Simulation summary

Mg₂ZnTe₃ (Cc), (010) slab, 6.7 Å film / LDA / IP 5.89 eV
MgCuInTe3 (Cm), (010) surface, 8.9 Å film / MS0 / IP 5.07 eV
orthorhombic calcium metaplumbate, (001) slab, 5.7 Å film / r²SCAN / IP 5.56 eV
GaAl₄PSb₄ (Imm2), (100) slab, 4.3 Å film / HISS / IP 5.95 eV
ordered Ga₀.₅Al₀.₅Sb (Pmn2₁), (100) slab, 17.3 Å film / MS1 / IP 4.78 eV
RbAlPH (P63mc), (11-20) surface, 4.0 Å film / r²SCAN / IP 3.81 eV
BeCdO₂ (I4̄2d), (110) slab, 8.2 Å film / TASK / IP 5.71 eV
potassium hexafluoroarsenate (C2/m), (010) slab, 15.4 Å film / PBEsol / IP 9.60 eV
MgCd₂Zn₂Se₅ (R3m), (112̄0) slab, 6.2 Å film / BLYP / IP 5.52 eV
InGa₂Al₃P₆ (C2), (100) slab, 5.9 Å film / HSE06 / IP 6.10 eV
GaAlB₂P₄ (Cm), (010) slab, 8.7 Å film / PBEsol / IP 5.42 eV
HfSn₂SiO₈ (Immm), (001) slab, 10.0 Å film / r²SCAN / IP 7.04 eV
PbHg₄Se₅ (Imm2), (100) slab, 4.4 Å film / HSE06 / IP 6.01 eV
KTiS₂ (R3m), (112̄0) slab, 7.1 Å film / r2SCAN+D3(BJ) / IP 2.20 eV
SrCuMnTe₃ (P2₁/m), (010) slab, 4.1 Å film / PBEsol+SOC / IP 4.87 eV
LuSeO₃Cl (Pnma), (010) slab, 10.2 Å film / HISS / IP 8.86 eV
ordered GaSe₀.₅S₀.₅, atomically thin sheet / r²SCAN / IP 6.22 eV
TiNiGe half-Heusler, (110) slab, 11.9 Å film / OFR2 / IP 4.21 eV
AlNbO4 (C2/c), (010) surface, 10.1 Å film / LDA / IP 7.29 eV
HgZn₄SeTe₄ (R3m), (112̄0) slab, 6.4 Å film / HISS / IP 5.99 eV
Zr₃Se₄Te₂, atomically thin sheet / r²SCAN / IP 5.29 eV
Rb₂OsCl₄Br₂ (I4/mmm), (101) slab, 11.6 Å film / r²SCAN / IP 5.17 eV
Ga2AlBAs4 (R3m), (11-20) surface, 3.9 Å film / LDA / IP 5.49 eV
gold monoiodide (C2/m), atomically thin sheet, 2 layers / HSE06+D3(BJ) / IP 5.45 eV